First-principles data

## amorphous HfO$_2$ surface with OH at an areal density of 6.7 nm⁻², surface Hf atom (bonded to 6 O, and to N of the adsorbate; 3.2 Å below the adsorbate-free surface's top heavy atom) beside intact adsorbed SiH2(NMe2)2, coverage 0.84 per nm²
PBEsol ΔSCF on r2SCAN+rVV10 geometries results
remark: its lab check passed, but had no case like this; one small patch, and a learned potential made the glass; less sure for a transition metal in a compound
Hf 4f7/2 CLS relative to the substrate component: 0.26 eV